DFT results

silicon dangling bond back-bonded to three oxygen atoms near the interface of SiO2 with Si0.75Ge0.25(001) coherently strained to Si, 3.6 Å into the amorphous SiO2 from interface 2, total charge 0, reaction: Si-H + HCl → Si-Cl + H2
functional: r2SCAN
remark: one path at one site in one model; only H's modes are counted; not checked against measurements
forward-barrier shift from zero-point motion with hydrogen: -0.076 eV
ZPE(TS) − ZPE(initial state), D isotope: -0.054 eV
ΔZPE of the reverse barrier with hydrogen: -0.012 eV
zero-point vibrational energy correction to the reverse activation barrier, deuterium isotope: -0.009 eV
zero-point vibrational energy (ZPVE) correction to the energy of reaction, with H: -0.064 eV
change in reaction energy due to zero-point energy, deuterated: -0.045 eV

fluorinated α-Al2O3(0001) with 15.3 F/nm², ligand transfer F* + Al(CH3)3 → CH3* + AlF(CH3)2, which hands CH3 to a top Al atom (originally bonded to 3 O and 3 F), 1.37 nm² surface cell
functional: transition-state theory on rev-vdW-DF2//r2SCAN+rVV10
remark: r2SCAN+rVV10 missed its lab check on barriers; a surface atom is also pulled from its site; the products lie above the transition state
log10 of the first-order rate constant in s⁻¹ for reaction of the adsorbed reactant at 150 °C: -3.5
log10 of the first-order rate constant in s⁻¹ for reaction of the adsorbed reactant at 250 °C: -0.3
log10 of the first-order rate constant in s⁻¹ for reaction of the adsorbed reactant at 350 °C: 1.9

titanium-doped ZrO2 in the polar Pca2_1 phase, Ti on 3.12% of cation sites, zero pressure, one Zr31TiO64 SQS
functional: LDA
mean static k value at fixed strain: 25.5
κ along the long axis a (static, fixed strain): 22.1
low-frequency dielectric constant along [010], clamped cell: 28.0
static dielectric constant along the polar c axis at fixed strain: 26.5

oxygen interstitial defect in amorphous In-Ga-Zn oxide of metal composition In:Ga:Zn = 4:1:1, at a site where it rests at charge 0 as a peroxide ion, with O bonded to In at 2.12 Å, In at 2.29 Å, and O bonded to Ga at 2.07 Å, In at 2.17 Å, In at 2.49 Å, Fermi level at the conduction band minimum, against ½O2
functional: r2SCAN
remark: a learned potential made the glass; not checked against measurements, and a related check on crystals missed; one site in one model
formation energy of the defect in the 0 charge state: 0.57 eV

Si-terminated (112) slab of tetragonal MoSi2 with Ag substituted at one Si site 4.4 Å below the surface
functional: rev-vdW-DF2
remark: this method missed its lab check on pure metals
Ag-for-Si substitution energy vs. solid silver and silicon: 2.92 eV

180° domain wall on the (010) plane of Pca2_1 HfO2, with the tetragonal pattern reversed and the polar layers in register, which is locally Pbca, strained across the polar axis by 0% along a and +1.5% along b
functional: PBEsol
remark: not checked against measurements
domain wall energy per unit area: -17.4 mJ/m²
E_b for moving the whole wall by one step via oxygen crossing the cation plane: 245.1 mJ/m²
ΔP across the wall, with O crossing the cation plane: 136.3 μC/cm²

α-quartz SiO2 (P3221), Fe on Si's site
functional: r2SCAN
nearest-neighbor Fe-O distance (charge state +1): 1.71 angstrom
Δr(Fe) from the lattice site, q = +1: 0.06 angstrom
nearest-neighbor Fe-O distance (charge state 0): 1.75 angstrom
Δr(Fe) from the lattice site, q = 0: 0.09 angstrom
nearest-neighbor Fe-O distance (charge state -1): 1.84 angstrom
Δr(Fe) from the lattice site, q = -1: 0.15 angstrom

hcp Ru(0001) / fluorite PtAl2(110) junction, lowest layer listed first, 15 and 4 surface cells matched, strain within 1.5%, close-packed rows parallel
functional: PBEsol + SOC + Landauer transport
remark: the same calculation in r2SCAN missed its lab check on sharp joins of pure metals; an idealized interface; a lower structure may exist
ASR (area-specific resistance): 1.65 fΩ m²
mean probability of electron backscattering into the lower Ru for incidence from that side: 75.9 %
average reflection probability of electrons arriving from the overlying PtAl2: 54.6 %
specific Landauer conductance (per unit area): 0.3947 ×10¹⁵ S/m²

a stack of MoSe2, WSe2 and MoSe2 (bottom to top) in AbA BcB AbA stacking, sites lettered from the bottom, anions in capitals, strained to a common lattice
functional: HSE06-D3(BJ) on r2SCAN+rVV10 geometries
remark: not checked against measurements
electrostatic potential offset between vacuum plateaus (top minus bottom): 0.0 mV
out-of-plane dipole moment per unit area P_2D (positive upward): 0.000 pC/m

tetragonal intermetallic Ru2Al3 (I4/mmm, no. 139), r2SCAN-optimized geometry
functional: LAK
ballistic conductance per unit area across the (001) plane: 0.285 ×10¹⁵ S/m²
ballistic conductance per unit area across the (100) plane: 0.486 ×10¹⁵ S/m²
ballistic conductance per unit area across the (110) plane: 0.511 ×10¹⁵ S/m²
ballistic conductance per unit area across the (101) plane: 0.479 ×10¹⁵ S/m²
ballistic conductance per unit area across the (111) plane: 0.508 ×10¹⁵ S/m²

amorphous In-Ga-Zn-O (In:Ga:Zn = 5:1:3), In atom (bonded to 4 O; 3.60 Å from the defect) at an O vacancy (charge 0; the missing O was bonded to 1 Ga and 2 Zn; nearest metals Ga at 1.6 Å, Zn at 1.7 Å, Zn at 1.7 Å, Zn at 3.0 Å and Zn at 3.2 Å)
functional: HSE06 on r2SCAN geometries
remark: such values missed their lab check, which had only other elements; a learned potential made the glass
C_Q(¹¹⁵In): -307 MHz

TiO2 (anatase, 8 f.u.) with 2 of the Ti sites occupied by Al and 1 of the O sites vacant, lowest arrangement found, (101) film at +2% biaxial strain, space group P-1, the ideal anatase cell's axes, single domain at 0 K and fixed strain
functional: r2SCAN+rVV10 with PBEsol's Born charges and ε∞
remark: this method missed its lab check; for one orientation of the dopants
through-thickness large-signal dielectric constant κ for a ±1 MV/cm field swing: 15.6
through-thickness polarization induced by a 1 MV/cm field: 1.29 μC/cm²
out-of-plane energy storage density at 1 MV/cm: 0.64 J/cm³

gas-phase reaction Hf(SiH3)(NMe2)3 → Hf(SiH3)(NMe2)2 + NMe2
functional: a collision-limit estimate on ωB97M(2)//PBE0-D3(BJ)
remark: not checked against measurements
log10 k_∞ (s⁻¹), upper bound, 200 °C: -26.9
log10 k_∞ (s⁻¹), upper bound, 300 °C: -18.6
log10 k_∞ (s⁻¹), upper bound, 400 °C: -12.7

amorphous In-Ga-Zn-O (In:Ga:Zn = 5:1:6), O atom (bonded to 2 In, 1 Ga and 1 Zn at 1.89 to 2.48 Å), sample 4, generated by quenching, no defect introduced
functional: HSE06 on r2SCAN geometries
remark: such values missed their lab check; a learned potential made the glass
¹⁷O QCC (C_Q): -2.85 MHz

non-crystalline In-Ga oxide of metal composition In:Ga = 3:1, O atom (bonded to 4 In; 3.18 Å from the defect) at an O vacancy (charge +2; the missing O was bonded to 4 In; nearest metals In at 2.3 Å, In at 2.3 Å, In at 2.5 Å, In at 3.0 Å and In at 3.2 Å)
functional: LAK on r2SCAN geometries
remark: such values missed their lab check; a learned potential made the glass; includes a lasting rearrangement of the glass
¹⁷O QCC (C_Q): 3.81 MHz

glassy InGaZnO4, In atom (bonded to 5 O; 3.55 Å from the defect) at interstitial H (charge -1; as a hydroxyl; nearest metals Zn at 2.3 Å, Ga at 2.3 Å, In at 2.6 Å, Ga at 2.7 Å and Ga at 3.2 Å)
functional: LAK on r2SCAN geometries
remark: such values missed their lab check, which had only other elements; a learned potential made the glass; it may ionize in a larger cell; metals trap two of the electrons, and in HSE06 such forms are almost never as stable as charge +1; includes a lasting rearrangement of the glass
C_Q(¹¹⁵In): 249 MHz